Calculated properties

| crystal | case | theory | remark | ⁶⁹Ga A-tensor eigenvalue of least magnitude [MHz] | ⁶⁹Ga principal hyperfine coupling constant (second largest in magnitude) [MHz] | largest-magnitude principal value of the ⁶⁹Ga hyperfine tensor [MHz] |
|---|---|---|---|---|---|---|
| α-gallium nitride | Ge on the N site, charge 0, spin 1/2, about C1 symmetry, nucleus: Ga with 3 N at 1.93 to 1.96 Å and 1 Ge at 2.26 Å, 2.26 Å from the atom with the most spin | HSE | the isotropic part lacks core polarization | 15.8 | 16.3 | 62.7 |